DFT results

Crystal; Case; Functional; Remark; Molecular E_ads, negative for exothermic adsorption [eV]
amorphous HfO2 with 6.7 OH/nm²; "tetrakis(dimethylamido)hafnium adsorbed on a full inhibitor layer of p-toluidine (bound by toluidine + OH* → C7H8N* + H2O; 4.2 per nm²), less one molecule per cell,, in-plane cell area 1.19 nm²"; optB88-vdW//r2SCAN+rVV10; "not checked against measurements; one patch of a glass that a learned potential made"; -1.17
Si(100)-(2×1), with one H on each dimer atom, carrying the product of Si-H* + RuCp2 → Si-Ru(C5H5)* + CpH; H2 adsorbed, 1.18 nm² cell; HSE06-D3(BJ)//r2SCAN+rVV10; not checked against measurements; -0.06
hydroxylated m-ZrO2(-111) surface (4.5 bridging OH/nm²); "tetrakis(dimethylamido)hafnium adsorbed on a full inhibitor layer of acetylacetone (enol) (bound by Hacac + OH* → C5H7O2* + H2O; 3.0 per nm²), less one molecule per cell,, in-plane cell area 1.33 nm²"; r2SCAN+rVV10; "not checked against measurements; the reference layer relaxed to a lower form"; -1.00
bare WC(0001), ending in W; "tricarbonyl(trimethylenemethane)ruthenium adsorbed on a full inhibitor layer of (dimethylamino)trimethylsilane (bound by SiMe3(NMe2) → SiC4H12N* + CH3*; 1.1 per nm²), 0.88 nm² cell"; rev-vdW-DF2//r2SCAN+rVV10; not checked against measurements; -3.36
clean W(110) surface; "MoCl5 adsorbed on a full inhibitor layer of 1-octanethiol (bound by OctSH → C8H17S* + ½ H2; 6.1 per nm²), less one molecule per cell,, in-plane cell area 1.48 nm²"; rev-vdW-DF2//r2SCAN+rVV10; "not checked against measurements; it binds more strongly between the inhibitors; the adsorbed precursor is ionized, so this holds only at about one per cell"; -0.99
amorphous Al2O3 with 7.2 OH/nm²; "MoCl5 adsorbed on a full inhibitor layer of phenylphosphonic acid (bound by PhPO3H2 + OH* → PC6H6O3* + H2O; 3.6 per nm²), in-plane cell area 1.11 nm²"; r2SCAN+rVV10; "not checked against measurements; includes a rearrangement of the surface; one patch of a glass that a learned potential made; the slab has a lower form"; -0.96
amorphous SiO2 with 4.1 OH/nm²; "hydridodimethylaluminium adsorbed on a full inhibitor layer of (dimethylamino)trimethylsilane (bound by SiMe3(NMe2) + H* → SiC3H9* + C2H7N; 2.8 per nm²), less one molecule per cell,, in-plane cell area 1.45 nm²"; ωB97M-V//r2SCAN+rVV10; "not checked against measurements; one patch of a glass that a learned potential made; the slab has a lower form"; -0.98
bare Cu(111); "dicarbonyl(cyclopentadienyl)cobalt adsorbed on a full inhibitor layer of acetylacetone (enol) (bound by Hacac → C5H7O2* + ½ H2; 2.7 per nm²), less one molecule per cell,, 1.48 nm² cell"; r2SCAN+rVV10; "not checked against measurements; the inhibitors move aside, over an unknown barrier"; -1.25
Si0.5Ge0.5(100) whose mixed Si-Ge dimers bear OH on Si and H on Ge, on alternating sides of the row; MoF6 adsorbed, in-plane cell area 1.22 nm²; rev-vdW-DF2//r2SCAN+rVV10; "not checked against measurements; an electron probably moves on adsorption; one random arrangement of the alloy"; -0.92
bare NiSi(010) surface, indexed in Pnma with b as the shortest axis; "bis(ethylcyclopentadienyl)ruthenium adsorbed on a full inhibitor layer of aniline (bound by aniline → C6H6N* + H*; 2.7 per nm²), less one molecule per cell,, in-plane cell area 1.13 nm²"; rev-vdW-DF2//r2SCAN+rVV10; "not checked against measurements; crowded by its periodic images; the slab has a lower form"; -1.16
bare Ru(0001); "RuO4 adsorbed on a full inhibitor layer of (dimethylamino)dimethyl(octyl)silane (bound by SiMe2(nOct)(NMe2) → SiC12H28N* + ½ H2; 1.9 per nm²), less one molecule per cell,, 1.57 nm² cell"; r2SCAN+rVV10; "not checked against measurements; the reference layer relaxed to a lower form"; -4.35
amorphous WO3 with 4.1 OH per nm² (a model of tungsten's native oxide), carrying the product of MoF6 → MoF5* + F*; H2 adsorbed, in-plane cell area 1.46 nm²; rev-vdW-DF2//r2SCAN+rVV10; "not checked against measurements; one patch of a glass that a learned potential made; the precursor's own reaction is doubtful"; -0.10